Crystal, Case, Functional, Remark, ¹⁷O quadrupole coupling constant (C_Q) [MHz], η (EFG)
underdense amorphous InGaZnO₄ of density 4.75 g/cm³, "O atom (bonded to 2 In and 2 Zn; 3.27 Å from the defect) at interstitial H (charge -1; as H on metal; nearest metals In at 1.9 Å, In at 1.9 Å, Ga at 3.2 Å, Ga at 3.2 Å and Zn at 3.3 Å)", r2SCAN, such values missed their lab check; a learned potential made the glass; usually not the lowest form at this charge; includes a lasting rearrangement of the glass, 4.15, 0.34